Calculated properties

| Formula | Case | Theory | Remark | Result |
|---|---|---|---|---|
| a-MoO$_3$ surface (4.1 OH nm⁻²) representing the native oxide of molybdenum | tricarbonyl(trimethylenemethane)ruthenium adsorbed on a full inhibitor layer of aniline (bound by aniline + OH* → C6H6N* + H2O; 2.7 per nm²), 1.46 nm² supercell, gas pressure 10 Pa | transition-state theory on r²SCAN+rVV10 | not checked against measurements; one patch of a glass that a learned potential made; with estimated vibrations | log10 of the equilibrium fractional coverage by the intact molecule, ignoring reactions (250 °C) -7.0 |
| bare TiN(100) surface | Mo(CO)6 adsorbed on a full inhibitor layer of ethanethiol (bound by EtSH → C2H5S* + ½ H2; 5.0 per nm²), less one molecule per cell,, 1.78 nm² supercell, gas pressure 10 Pa | transition-state theory on rev-vdW-DF2//r²SCAN+rVV10 | not checked against measurements; with estimated vibrations | log10 of the equilibrium fractional coverage by the intact molecule, ignoring reactions (250 °C) -10.8 |
| clean (110) surface of tungsten | tetrakis(dimethylamido)hafnium adsorbed on a full inhibitor layer of (tert-butyl)(dimethylamino)dimethylsilane (bound by SiMe2(tBu)(NMe2) → SiC8H20N* + ½ H2; 2.0 per nm²), less one molecule per cell,, 1.48 nm² supercell, gas pressure 10 Pa | transition-state theory on optB88-vdW//r²SCAN+rVV10 | not checked against measurements; with estimated vibrations | log10 of the equilibrium fractional coverage by the intact molecule, ignoring reactions (250 °C) -9.4 |
| Ge(100)-(2×1):H with one H per dimer atom | Si2H6 adsorbed, 1.28 nm² supercell, gas pressure 10 Pa | transition-state theory on ωB97M-V//r²SCAN+rVV10 | not checked against measurements | log10 of the equilibrium fractional coverage by the intact molecule, ignoring reactions (250 °C) -7.2 |
| amorphous HfO2 with 6.7 OH per nm² | H2O adsorbed on a full inhibitor layer of butyl(dimethylamino)dimethylsilane (bound by SiMe2(nBu)(NMe2) + H* → SiC6H15* + C2H7N; 2.5 per nm²), 1.19 nm² cell, gas at 10 Pa | transition-state theory on ωB97M-V//r²SCAN+rVV10 | r2SCAN+rVV10 missed its lab check on layers' densities and losses; one patch of a glass that a learned potential made | log10 of the equilibrium fractional coverage by the intact molecule, ignoring reactions (250 °C) -2.7 |
| clean (0001) surface of ruthenium | tricarbonyl(trimethylenemethane)ruthenium adsorbed on a full inhibitor layer of acetone (bound by acetone → C3H5O* + ½ H2; 4.4 per nm²), 1.57 nm² supercell, gas pressure 10 Pa | transition-state theory on optB88-vdW//r²SCAN+rVV10 | not checked against measurements; it binds more strongly between the inhibitors; rates may be too high at low temperature; with estimated vibrations | log10 of the equilibrium fractional coverage by the intact molecule, ignoring reactions (250 °C) -6.3 |
| (101)-oriented α-cristobalite SiO$_2$ with single ≡Si–OH groups at a surface concentration of 4.9 nm⁻² | MoCl5 adsorbed on a full inhibitor layer of (dimethylamino)trimethylsilane (bound by SiMe3(NMe2) + H* → SiC3H9* + C2H7N; 2.5 per nm²), 1.63 nm² supercell, gas pressure 10 Pa | transition-state theory on r²SCAN+rVV10 | not checked against measurements; with estimated vibrations | log10 of the equilibrium fractional coverage by the intact molecule, ignoring reactions (400 °C) -10.0 |
| Mo(110) with a (2×1) overlayer of 0.5 ML O in threefold hollow sites | HfCl4 adsorbed on a full inhibitor layer of (dimethylamino)trimethylsilane (bound by SiMe3(NMe2) → SiC3H9* + C2H6N*; 1.1 per nm²), less one molecule per cell,, 1.82 nm² supercell, gas pressure 10 Pa | transition-state theory on optB88-vdW//r²SCAN+rVV10 | not checked against measurements; with estimated vibrations | log10 of the equilibrium fractional coverage by the intact molecule, ignoring reactions (250 °C) 0.0 |
| clean (111) surface of copper | (tert-butylimido)tris(dimethylamido)tantalum adsorbed on a full inhibitor layer of aniline (bound by aniline → C6H6N* + ½ H2; 5.4 per nm²), 1.48 nm² supercell, gas pressure 10 Pa | transition-state theory on rev-vdW-DF2//r²SCAN+rVV10 | not checked against measurements; with estimated vibrations | log10 of the equilibrium fractional coverage by the intact molecule, ignoring reactions (250 °C) -10.8 |
| clean (111) surface of platinum | H2 adsorbed on a full inhibitor layer of trimethoxy(propyl)silane (bound by Si(nPr)(OMe)3 → SiC6H15O3* + ½ H2; 1.8 per nm²), 1.67 nm² supercell, gas pressure 10 Pa | transition-state theory on optB88-vdW//r²SCAN+rVV10 | r2SCAN+rVV10 missed its lab check on layers' densities and losses | log10 of the equilibrium fractional coverage by the intact molecule, ignoring reactions (250 °C) -8.2 |
| amorphous Al$_2$O$_3$ with 7.2 OH/nm² | bis(acetylacetonato)dioxomolybdenum adsorbed on a full inhibitor layer of aniline (bound by aniline + OH* → C6H6N* + H2O; 4.5 per nm²), less one molecule per cell,, 1.11 nm² supercell, gas pressure 10 Pa | transition-state theory on rev-vdW-DF2//r²SCAN+rVV10 | not checked against measurements; crowded by its periodic images; one patch of a glass that a learned potential made; the slab has a lower form; with estimated vibrations | log10 of the equilibrium fractional coverage by the intact molecule, ignoring reactions (250 °C) -8.5 |
| clean (0001) surface of cobalt | tris(acetylacetonato)ruthenium adsorbed, 1.47 nm² supercell, gas pressure 10 Pa | transition-state theory on r²SCAN+rVV10 | crowded by its periodic images; the adsorbed molecule has a nearly broken bond | log10 of the equilibrium fractional coverage by the intact molecule, ignoring reactions (250 °C) 0.0 |
| amorphous WO3 with 4.1 OH per nm² (a model of tungsten's native oxide) | HfCl4 adsorbed on a full inhibitor layer of butylphosphonic acid (bound by BuPO3H2 + OH* → PC4H10O3* + H2O; 1.4 per nm²), less one molecule per cell,, 1.46 nm² cell, gas at 10 Pa | transition-state theory on HSE06-D3(BJ)//r²SCAN+rVV10 | not checked against measurements; one patch of a glass that a learned potential made; with estimated vibrations | log10 of the equilibrium fractional coverage by the intact molecule, ignoring reactions (250 °C) -1.1 |